According to detailed balance with unit sticking on optB88-vdW//rev-vdW-DF2, adsorbed Al(CH₃)Br₂ on Mo(111) (remark: the same calculation in rev-vdW-DF2 missed its lab check on binding energies) has a log10 of the desorption rate constant in s⁻¹ (200 °C) of -19.9, a log10 of the desorption rate constant in s⁻¹ (300 °C) of -13.4 and a log10 of the desorption rate constant in s⁻¹ (400 °C) of -8.8.